DFT results

crystal & symmetry & method & orientationally averaged effective hole mass (harmonic average) [m_0] \\
\hline
beta-Si$_3$N$_4$ & P6$_3$/m, No. 176 & MS2 & 1.007 \\